GGA-PBEsol run on Ba2MgAl3Ge4 (space group P-4m2), neutral Ge vacancy (site 3 of 3), 30-atom cell, from the pure elements finished: defect formation enthalpy ΔHf = 1.98 eV
PBEsol+D3(BJ) run on Ga2AlSb3 (space group No. 186), neutral antimony-site vacancy (next to 3 Al and 1 Ga), pure-element reservoirs, 36-atom supercell (remark: doubtful: it includes the strain energy of another functional's geometry) finished: defect formation enthalpy ΔHf = 3.59 eV
vdW-DF2 run on Ti2Ni3Cu (space group P-3m1), neutral Ni-on-Ti antisite, 36-atom cell, from the pure elements (remark: doubtful: it includes the strain energy of another functional's geometry) finished: defect formation enthalpy ΔHf = -0.28 eV
SevenNet-0 (machine-learned potential) run on IrNiCu2Al4 (space group No. 35), neutral nickel-site vacancy, pure-element reservoirs, 32-atom supercell finished: defect formation enthalpy ΔHf = 1.01 eV